Simulation summary

We ran harmonic transition-state theory on r2SCAN+rVV10//rev-vdW-DF2 on the reaction CH3OH* → CH3* + OH* on Ru(0001) precovered with 1.3 dmbd per nm² (1.59 nm² cell, dmbd: 2,3-dimethylbutadiene) (remark: the same calculation in rev-vdW-DF2 missed its lab check on clean surfaces' barriers; only an estimate, as no saddle converged) and found that its log10(k_f/s⁻¹) at 200 °C is 1.4, its log10(k_f/s⁻¹) at 300 °C is 3.4, its log10(k_f/s⁻¹) at 400 °C is 4.8, its log10 of the site-normalized backward rate constant in s⁻¹ at unit coverages, 300 °C is -5.8 and its log10 of the reactive sticking coefficient at 300 °C, neglecting site blocking by the layer is -6.3.
When CCCHCHO(ads) → CHCHCC(ads) + O(ads) on the Rh(100) surface is calculated with harmonic transition-state theory on r2SCAN+rVV10//rev-vdW-DF2 (remark: the same calculation in rev-vdW-DF2 missed its lab check on barriers), the log10(k_f/s⁻¹) at 200 °C is -0.1, the log10(k_f/s⁻¹) at 300 °C is 2.1, the log10(k_f/s⁻¹) at 400 °C is 3.7 and the log10 of the site-normalized backward rate constant in s⁻¹ at unit coverages, 300 °C is -0.9.
When the step in which adsorbed CHCHCHC and adsorbed O react to give adsorbed CCHCHC and adsorbed OH on Ir(100) is calculated with harmonic transition-state theory on optB88-vdW//rev-vdW-DF2 (remark: the same calculation in rev-vdW-DF2 missed its lab check on barriers), the log10 k_fwd (s⁻¹ per site, unit coverages) at 200 °C is 5.7, the log10 k_fwd (s⁻¹ per site, unit coverages) at 300 °C is 6.9, the log10 k_fwd (s⁻¹ per site, unit coverages) at 400 °C is 7.8 and the log10 of the site-normalized backward rate constant in s⁻¹ at unit coverages, 300 °C is 5.1.